DFT results

alpha-quartz SiO2 in P3221, As on Si's site next to interstitial O, charge -1, C1 symmetry | HSE06 at r²SCAN's lattice | bond length O-Si (at the defect, 72-site cell, one k-point) 1.675 Å
amorphous InGaZnO4 of low density (4.75 g/cm³), O atom (bonded to 1 In, 1 Ga and 1 Zn; 3.65 Å from the defect) at interstitial H (charge -1; as a hydroxyl; nearest metals Zn at 2.5 Å, Zn at 2.5 Å, Zn at 3.2 Å, Ga at 3.6 Å and In at 3.6 Å) | DFT (r2SCAN) (remark: such values missed their lab check; a learned potential made the glass; metals trap two of the electrons, and in HSE06 such forms are almost never as stable as charge +1) | quadrupole coupling C_Q of ¹⁷O 4.22 MHz | field-gradient asymmetry η 0.25
c-Si, Ta_{i}, net spin 2 μB at charge +1 and 1 μB at charge 0 | DFT (r2SCAN) (remark: the spin is unsure; such barriers missed their lab check, and real ones can be far lower) | Marcus capture barrier (electron capture at charge +1) 0.45 eV | Marcus capture barrier (hole capture at charge 0) 0.29 eV
bare, unpassivated (100) TiN, surface Ti atom (bonded to 5 N and H; 0.1 Å below the adsorbate-free surface's top heavy atom) beside intact adsorbed SiHCl3, coverage 0.86 per nm² | RPBE ΔSCF on r²SCAN+rVV10 geometries (remark: its lab check passed, but had no case like this; its calibration, in a metal, may not carry over; at best metastable, as a reacted form is lower) | core-level Ti 2p3/2 binding energy (from the Fermi level, calibrated to one measured line) 454.72 eV
half-monolayer (2×1) phase of O in triply coordinated sites on Mo(110), surface Mo atom (bonded to 2 O and 10 Mo, and to O of the adsorbate; 1.1 Å below the adsorbate-free surface's top heavy atom) beside reacted HCOOH (split into CHO2 (on Mo) and H (on O)), coverage 0.89 per nm² | RPBE ΔSCF on r²SCAN+rVV10 geometries (remark: other products may be lower) | core-level Mo 3d5/2 binding energy (from the Fermi level, calibrated to one measured line) 228.28 eV | core-level Mo 3d5/2 binding-energy shift (relative to the substrate's own line) 0.38 eV
non-crystalline Si3N4 with 4.3 surface NH2 and 4.3 surface NH per square nanometer, bis(cyclopentadienyl)dimethylhafnium adsorbed on a full inhibitor layer of acetic acid (bound by AcOH + NH2* → C2H3O2* + NH3; 4.3 per nm²), less one molecule per cell,, 1.16 nm² cell | rev-vdW-DF2//r²SCAN+rVV10 (remark: not checked against measurements; one patch of a glass that a learned potential made; the slab has a lower form) | molecular adsorption energy (negative if bound) -0.80 eV
BuOH adsorbed on Ru(0001), with a full layer of H in fcc hollows, coverage 0.99 per nm², intact | r²SCAN+rVV10 | shortest nonbonded distance from adsorbate H to surface Ru 2.94 Å
aqueous Si-Ge scission with OH⁻ as the etching species (SiH(GeH3)(OH)-GeH3 cluster for SiGe), 3 further explicit waters, etchant at 1 mol/L, associative path | ωB97M-V/SMD//B3LYP-D4 (remark: this method missed its lab check; the change with temperature is unreliable; ωB97M-V's barriers for Ge and SiGe are far above those from measured etch rates) | Gibbs energy barrier at 80 °C (largest rise from the reactants or any minimum reached first) 53.7 kJ/mol | log10 of the Eyring rate per bond in s⁻¹ (80 °C, 1 mol/L of etchant) 4.9